Computed values

| formula | space group | system | functional | mean nearest-neighbor separation [angstrom] | slab thickness between the outermost nuclei [angstrom] | minimum interatomic distance [angstrom] |
|---|---|---|---|---|---|---|
| Ge₃SiC(010) | Cm, No. 8 | 7.3 Å film | DFT (r2SCAN) | 2.108 | 6.902 | 1.783 |